Simulation summary

Calculations on orthorhombic TaBiO4 with r2SCAN with the gap of HSE06, with independent particles yield a film k at 365 nm of 0.00 and a refractive index n of the film at 365 nm of 2.42.
With r2SCAN, we obtain for Th2SiH2S (P-6m2) a mass density of 7.95 g/cm^3, an energy relative to competing phases of 13 meV atom⁻¹, a cohesive energy (E_coh) of 5.13 eV per atom and a total DOS at the Fermi energy of 0.01 per eV per atom.
Calculations on AlLaN2 (Pna21) with r2SCAN yield an average volume per atom of 15.0 A^3/atom.
With r2SCAN, we obtain for TaHfN2 (P63/mmc) an average volume per atom of 11.0 A^3/atom.